CaAl2As2 (P63/mmc, No. 194)
functional: r2SCAN+rVV10
net magnetization: 0.00 Bohr magnetons per atom